Calculated properties

Formula & Space group & Case & Functional & Remark & Result \\
\hline
Co₂IrNb & #123 & neutral vacant Co site (VCo), 32-site supercell, all Δμ = 0 relative to the elemental phases & SevenNet-0 (machine-learned potential) & - & formation energy 1.19 eV \\
ScBr₂I & #12 & - & rVV10 & - & lowest optical phonon at the zone centre (negative if imaginary) 41.78 cm⁻¹ \\
Mg3La3Ir2Au & P31m & - & rVV10 & - & density of states within about 0.4 eV of the Fermi level 0.657 states/eV per atom \\
In₄AsSb₃ & #12 & - & DFT (PBEsol) & - & lowest optical phonon at the zone centre (negative if imaginary) 50.17 cm⁻¹ \\
Ti3MoC4 & I4/mmm & (100) surface, 4.3 Å film & r2SCAN meta-GGA & - & density of states within about 0.2 eV of the Fermi level 0.386 states/eV per atom \\
La₂MgBaO₅ & #71 & neutral vacant Ba site (VBa), calculated in a cell of 45 atoms & DD-r²SCANH & - & calculated widest gap near the Fermi level 4.179 eV; net spin moment of the cell 2 μB; largest spin moment on one atom 0.188 μB \\
GaCoMn₂ & #216 & - & DFT (PBEsol) & doubtful & density of states within about 0.4 eV of the Fermi level 0.525 states/eV per atom; spin polarisation near the Fermi level 55.86 %; largest spin moment on one atom 2.585 μB \\
RhFeSrAs₂ & #119 & - & PET-OMat-S (machine-learned potential) & - & volume 19.5 Å³ per atom \\